First-principles data

Task: estimate the DFT-PBEsol result for lanthanum-site cadmium in hexagonal AuLaO2 [P6_3/mmc, hexagonal] (x_Cd = 25%).
Answer: unit cell dimension a 3.799 Å, c-axis lattice parameter 11.74 Å, ⟨d_NN⟩ (dopant site, 6-fold coordination) 2.353 Å and per-atom volume change ΔV/V_0 -3.381 %